- CrAsSe₃ in #62: r2SCAN+rVV10 Se rms displacement from equilibrium along a, ⟨u_a²⟩^(1/2), at 298 K 0.119 Å, rms displacement of Se along the b axis at 298 K 0.088 Å, u_rms,∥c(Se, 298 K) 0.108 Å
- platinum digermanide in #58: r2SCAN Pt rms displacement from equilibrium along a, ⟨u_a²⟩^(1/2), at 298 K 0.074 Å, rms displacement of Pt along the b axis at 298 K 0.069 Å, u_rms,∥c(Pt, 298 K) 0.083 Å, Ge rms displacement from equilibrium along a, ⟨u_a²⟩^(1/2), at 298 K 0.077 Å, rms displacement of Ge along the b axis at 298 K 0.077 Å, u_rms,∥c(Ge, 298 K) 0.089 Å
- Sc2Ti2O7 in C2/m: r2SCAN Sc rms displacement from equilibrium along a, ⟨u_a²⟩^(1/2), at 298 K 0.067 Å, rms displacement of Sc along the b axis at 298 K 0.071 Å, u_rms,∥c(Sc, 298 K) 0.074 Å, Ti rms displacement from equilibrium along a, ⟨u_a²⟩^(1/2), at 298 K 0.065 Å, rms displacement of Ti along the b axis at 298 K 0.074 Å, u_rms,∥c(Ti, 298 K) 0.064 Å
- Be2SnSiP4 in I-4: r2SCAN u_rms,∥c(P, 298 K) 0.076 Å, r.m.s. amplitude of thermal vibration of P transverse to the c-axis at T = 298 K 0.075 Å
- Ti₂O(PO₄)₂ in #12: r2SCAN Ti rms displacement from equilibrium along a, ⟨u_a²⟩^(1/2), at 298 K 0.065 Å, rms displacement of Ti along the b axis at 298 K 0.062 Å, u_rms,∥c(Ti, 298 K) 0.068 Å, P rms displacement from equilibrium along a, ⟨u_a²⟩^(1/2), at 298 K 0.063 Å, rms displacement of P along the b axis at 298 K 0.058 Å, u_rms,∥c(P, 298 K) 0.062 Å
- La₂SiO₄Te in #57: r2SCAN La rms displacement from equilibrium along a, ⟨u_a²⟩^(1/2), at 298 K 0.072 Å, rms displacement of La along the b axis at 298 K 0.080 Å, u_rms,∥c(La, 298 K) 0.083 Å, Si rms displacement from equilibrium along a, ⟨u_a²⟩^(1/2), at 298 K 0.063 Å, rms displacement of Si along the b axis at 298 K 0.072 Å, u_rms,∥c(Si, 298 K) 0.066 Å
- lanthanum orthophosphate in #63: r2SCAN La rms displacement from equilibrium along a, ⟨u_a²⟩^(1/2), at 298 K 0.085 Å, rms displacement of La along the b axis at 298 K 0.067 Å, u_rms,∥c(La, 298 K) 0.072 Å, P rms displacement from equilibrium along a, ⟨u_a²⟩^(1/2), at 298 K 0.080 Å, rms displacement of P along the b axis at 298 K 0.066 Å, u_rms,∥c(P, 298 K) 0.075 Å
- Ca3Cu2O5 in Immm: r2SCAN O rms displacement from equilibrium along a, ⟨u_a²⟩^(1/2), at 298 K 0.100 Å, rms displacement of O along the b axis at 298 K 0.076 Å, u_rms,∥c(O, 298 K) 0.074 Å
- AgMgF₆ in #2: r2SCAN F rms displacement from equilibrium along a, ⟨u_a²⟩^(1/2), at 298 K 0.115 Å, rms displacement of F along the b axis at 298 K 0.120 Å, u_rms,∥c(F, 298 K) 0.123 Å
- CaLa₂ZrO₆ in #146: r2SCAN u_rms,∥c(O, 298 K) 0.101 Å, r.m.s. amplitude of thermal vibration of O transverse to the c-axis at T = 298 K 0.087 Å
- Cu₂In₂SiS₆ in #9: r2SCAN Si rms displacement from equilibrium along a, ⟨u_a²⟩^(1/2), at 298 K 0.086 Å, rms displacement of Si along the b axis at 298 K 0.089 Å, u_rms,∥c(Si, 298 K) 0.086 Å, S rms displacement from equilibrium along a, ⟨u_a²⟩^(1/2), at 298 K 0.104 Å, rms displacement of S along the b axis at 298 K 0.107 Å, u_rms,∥c(S, 298 K) 0.106 Å
- lithium peroxide in #62: r2SCAN Li rms displacement from equilibrium along a, ⟨u_a²⟩^(1/2), at 298 K 0.105 Å, rms displacement of Li along the b axis at 298 K 0.112 Å, u_rms,∥c(Li, 298 K) 0.104 Å, O rms displacement from equilibrium along a, ⟨u_a²⟩^(1/2), at 298 K 0.089 Å, rms displacement of O along the b axis at 298 K 0.094 Å, u_rms,∥c(O, 298 K) 0.090 Å
- BaSnTe2 in P21/c: r2SCAN+rVV10 Te rms displacement from equilibrium along a, ⟨u_a²⟩^(1/2), at 298 K 0.138 Å, rms displacement of Te along the b axis at 298 K 0.146 Å, u_rms,∥c(Te, 298 K) 0.142 Å
- BiMg₂O₂(PO₄) in #62: r2SCAN Bi rms displacement from equilibrium along a, ⟨u_a²⟩^(1/2), at 298 K 0.075 Å, rms displacement of Bi along the b axis at 298 K 0.076 Å, u_rms,∥c(Bi, 298 K) 0.081 Å, Mg rms displacement from equilibrium along a, ⟨u_a²⟩^(1/2), at 298 K 0.088 Å, rms displacement of Mg along the b axis at 298 K 0.078 Å, u_rms,∥c(Mg, 298 K) 0.072 Å
- SrLaNiO₄ in #63: r2SCAN+U Ni rms displacement from equilibrium along a, ⟨u_a²⟩^(1/2), at 298 K 0.051 Å, rms displacement of Ni along the b axis at 298 K 0.066 Å, u_rms,∥c(Ni, 298 K) 0.051 Å, O rms displacement from equilibrium along a, ⟨u_a²⟩^(1/2), at 298 K 0.091 Å, rms displacement of O along the b axis at 298 K 0.093 Å, u_rms,∥c(O, 298 K) 0.091 Å
- La₂SF₄ in #166: r2SCAN u_rms,∥c(La, 298 K) 0.080 Å, r.m.s. amplitude of thermal vibration of La transverse to the c-axis at T = 298 K 0.074 Å, u_rms,∥c(S, 298 K) 0.082 Å, r.m.s. amplitude of thermal vibration of S transverse to the c-axis at T = 298 K 0.101 Å, u_rms,∥c(F, 298 K) 0.125 Å, r.m.s. amplitude of thermal vibration of F transverse to the c-axis at T = 298 K 0.099 Å
- Li₂CeBr₆ in #162: r2SCAN+rVV10 u_rms,∥c(Li, 298 K) 0.236 Å, r.m.s. amplitude of thermal vibration of Li transverse to the c-axis at T = 298 K 0.183 Å, u_rms,∥c(Ce, 298 K) 0.155 Å, r.m.s. amplitude of thermal vibration of Ce transverse to the c-axis at T = 298 K 0.121 Å, u_rms,∥c(Br, 298 K) 0.157 Å, r.m.s. amplitude of thermal vibration of Br transverse to the c-axis at T = 298 K 0.154 Å
- BaLaAgTe2S in Cmcm: r2SCAN+rVV10 Ag rms displacement from equilibrium along a, ⟨u_a²⟩^(1/2), at 298 K 0.141 Å, rms displacement of Ag along the b axis at 298 K 0.127 Å, u_rms,∥c(Ag, 298 K) 0.114 Å, Ba rms displacement from equilibrium along a, ⟨u_a²⟩^(1/2), at 298 K 0.102 Å, rms displacement of Ba along the b axis at 298 K 0.108 Å, u_rms,∥c(Ba, 298 K) 0.111 Å
- LaScS₃ in #62: r2SCAN S rms displacement from equilibrium along a, ⟨u_a²⟩^(1/2), at 298 K 0.091 Å, rms displacement of S along the b axis at 298 K 0.083 Å, u_rms,∥c(S, 298 K) 0.085 Å
- LiNbO3-type zinc metagermanate in #161: r2SCAN u_rms,∥c(Zn, 298 K) 0.089 Å, r.m.s. amplitude of thermal vibration of Zn transverse to the c-axis at T = 298 K 0.065 Å, u_rms,∥c(Ge, 298 K) 0.055 Å, r.m.s. amplitude of thermal vibration of Ge transverse to the c-axis at T = 298 K 0.052 Å, u_rms,∥c(O, 298 K) 0.073 Å, r.m.s. amplitude of thermal vibration of O transverse to the c-axis at T = 298 K 0.065 Å
- Cu₂MgSiTe₃S in #8: r2SCAN+rVV10 Si rms displacement from equilibrium along a, ⟨u_a²⟩^(1/2), at 298 K 0.101 Å, rms displacement of Si along the b axis at 298 K 0.099 Å, u_rms,∥c(Si, 298 K) 0.097 Å, Te rms displacement from equilibrium along a, ⟨u_a²⟩^(1/2), at 298 K 0.107 Å, rms displacement of Te along the b axis at 298 K 0.104 Å, u_rms,∥c(Te, 298 K) 0.109 Å
- Cr₃Se₃S in #8: r2SCAN S rms displacement from equilibrium along a, ⟨u_a²⟩^(1/2), at 298 K 0.082 Å, rms displacement of S along the b axis at 298 K 0.084 Å, u_rms,∥c(S, 298 K) 0.082 Å
- soddyite (U₂SiO₈·2H₂O): r2SCAN Si rms displacement from equilibrium along a, ⟨u_a²⟩^(1/2), at 298 K 0.089 Å, rms displacement of Si along the b axis at 298 K 0.069 Å, u_rms,∥c(Si, 298 K) 0.071 Å, O rms displacement from equilibrium along a, ⟨u_a²⟩^(1/2), at 298 K 0.125 Å, rms displacement of O along the b axis at 298 K 0.130 Å, u_rms,∥c(O, 298 K) 0.112 Å
- La₃AsO₃ in #12: r2SCAN La rms displacement from equilibrium along a, ⟨u_a²⟩^(1/2), at 298 K 0.089 Å, rms displacement of La along the b axis at 298 K 0.080 Å, u_rms,∥c(La, 298 K) 0.087 Å, As rms displacement from equilibrium along a, ⟨u_a²⟩^(1/2), at 298 K 0.104 Å, rms displacement of As along the b axis at 298 K 0.094 Å, u_rms,∥c(As, 298 K) 0.095 Å
- Rh2O3(II)-type iron sesquioxide: r2SCAN+U Fe rms displacement from equilibrium along a, ⟨u_a²⟩^(1/2), at 298 K 0.067 Å, rms displacement of Fe along the b axis at 298 K 0.063 Å, u_rms,∥c(Fe, 298 K) 0.064 Å, O rms displacement from equilibrium along a, ⟨u_a²⟩^(1/2), at 298 K 0.070 Å, rms displacement of O along the b axis at 298 K 0.067 Å, u_rms,∥c(O, 298 K) 0.071 Å
- lithia in #136: r2SCAN u_rms,∥c(Li, 298 K) 0.096 Å, r.m.s. amplitude of thermal vibration of Li transverse to the c-axis at T = 298 K 0.118 Å, u_rms,∥c(O, 298 K) 0.072 Å, r.m.s. amplitude of thermal vibration of O transverse to the c-axis at T = 298 K 0.098 Å
- ZnWN₂ in #194: r2SCAN u_rms,∥c(Zn, 298 K) 0.070 Å, r.m.s. amplitude of thermal vibration of Zn transverse to the c-axis at T = 298 K 0.083 Å, u_rms,∥c(W, 298 K) 0.045 Å, r.m.s. amplitude of thermal vibration of W transverse to the c-axis at T = 298 K 0.040 Å, u_rms,∥c(N, 298 K) 0.059 Å, r.m.s. amplitude of thermal vibration of N transverse to the c-axis at T = 298 K 0.061 Å
- Li₄BiRhO₆ in #5: r2SCAN Li rms displacement from equilibrium along a, ⟨u_a²⟩^(1/2), at 298 K 0.136 Å, rms displacement of Li along the b axis at 298 K 0.151 Å, u_rms,∥c(Li, 298 K) 0.124 Å, Bi rms displacement from equilibrium along a, ⟨u_a²⟩^(1/2), at 298 K 0.062 Å, rms displacement of Bi along the b axis at 298 K 0.063 Å, u_rms,∥c(Bi, 298 K) 0.073 Å
- Cr3(PO4)2 in P21/c: r2SCAN+U Cr rms displacement from equilibrium along a, ⟨u_a²⟩^(1/2), at 298 K 0.086 Å, rms displacement of Cr along the b axis at 298 K 0.075 Å, u_rms,∥c(Cr, 298 K) 0.092 Å, P rms displacement from equilibrium along a, ⟨u_a²⟩^(1/2), at 298 K 0.070 Å, rms displacement of P along the b axis at 298 K 0.066 Å, u_rms,∥c(P, 298 K) 0.068 Å
- AgPb₂Br₅ in #15: r2SCAN+rVV10 Br rms displacement from equilibrium along a, ⟨u_a²⟩^(1/2), at 298 K 0.144 Å, rms displacement of Br along the b axis at 298 K 0.159 Å, u_rms,∥c(Br, 298 K) 0.152 Å
- CaMn₂Bi₂ in #11: r2SCAN Ca rms displacement from equilibrium along a, ⟨u_a²⟩^(1/2), at 298 K 0.119 Å, rms displacement of Ca along the b axis at 298 K 0.134 Å, u_rms,∥c(Ca, 298 K) 0.129 Å, Mn rms displacement from equilibrium along a, ⟨u_a²⟩^(1/2), at 298 K 0.128 Å, rms displacement of Mn along the b axis at 298 K 0.136 Å, u_rms,∥c(Mn, 298 K) 0.130 Å
- Cu₂HgGeSeS₃ in #8: r2SCAN Cu rms displacement from equilibrium along a, ⟨u_a²⟩^(1/2), at 298 K 0.126 Å, rms displacement of Cu along the b axis at 298 K 0.134 Å, u_rms,∥c(Cu, 298 K) 0.133 Å, Hg rms displacement from equilibrium along a, ⟨u_a²⟩^(1/2), at 298 K 0.133 Å, rms displacement of Hg along the b axis at 298 K 0.150 Å, u_rms,∥c(Hg, 298 K) 0.145 Å